DFT results

Q: What does PBEsol give for Pb4MgSe5 (#12)?
A: The calculated energy separation between the highest filled and lowest empty states is 0.153 eV.

Task: estimate the HSEsol result for I substituting for Te (site 1 of 3) in WMoSTe3 (Cm) (1 in 12).
Answer: calculated energy separation between the highest filled and lowest empty states 0.606 eV, total spin moment per cell 1 μB and max. atomic spin moment ms 0.692 μB

Task: estimate the HSE06 result for Ga substituting for Zn (site 4 of 4) in Cd3Zn4Te7 (R3m) (25% Ga).
Answer: calculated energy separation between the highest filled and lowest empty states 0.000 eV

Task: estimate the B1WC result for a Sc substitutional on Ta in TaLaBa2O6 (#12) (1 in every 4 substituted) (remark: doubtful: the k-mesh, or the interpolation on it, may be too coarse).
Answer: calculated energy separation between the highest filled and lowest empty states 0.000 eV

Q: What does HSE06 give for an As substitutional on S in In4HgP4S (#160) (1 in every 4 substituted)?
A: The calculated energy separation between the highest filled and lowest empty states is 0.000 eV.

Q: What does PBEsol give for a neutral vacancy on the Ti sublattice (site 3 of 3) in Ti3HfMg2O10 (#8) (calculated in a cell of 48 atoms)?
A: The calculated energy separation between the highest filled and lowest empty states is 0.178 eV.

Q: What does HSE06 give for a Fe substitutional on Hf in CdI2-type hafnium disulfide (1 in every 9 substituted)?
A: The calculated energy separation between the highest filled and lowest empty states is 0.452 eV, the total spin moment per cell is 2 μB and the max. atomic spin moment ms is 2.811 μB.

Q: What does HSE06 give for a neutral vacancy on the P sublattice (site 3 of 5) in Ga3In3P5As (#6) (calculated in a cell of 24 atoms)?
A: The calculated energy separation between the highest filled and lowest empty states is 0.000 eV.

Task: estimate the optPBE-vdW result for a Cd substitutional on In (site 3 of 3) in AlIn3As2Sb2 (#6) (1 in every 12 substituted).
Answer: calculated energy separation between the highest filled and lowest empty states 0.000 eV

Task: estimate the RS-DDH result for a neutral vacancy on the I sublattice (site 2 of 2) in SnI2O6F2 (#4) (calculated in a cell of 44 atoms).
Answer: calculated energy separation between the highest filled and lowest empty states 4.299 eV, total spin moment per cell 1 μB and max. atomic spin moment ms 0.351 μB

Task: estimate the r2SCAN+rVV10 result for a neutral vacancy on the Bi sublattice (site 2 of 2) in MnBi2ZnO6 (#146) (calculated in a cell of 30 atoms).
Answer: calculated energy separation between the highest filled and lowest empty states 0.093 eV

Q: What does HSE06 give for a neutral P self-interstitial in In4PAsSb2 (#121) (calculated in a cell of 32 atoms)?
A: The calculated energy separation between the highest filled and lowest empty states is 0.000 eV.